Calculations on an O vacancy near the interface of amorphous HfO2 on amorphous In2O3 (2.0 Å into the amorphous HfO2 from interface 1, at a site bonded to 3 Hf + 1 In) with HSE06 (remark: one site in one model; shallow levels aren't counted; a lower state of another sort isn't counted; a lower structure may be missing) yield a Fermi-level-independent charge state in the band gap of amorphous In$_{2}$O$_{3}$ of 2 e.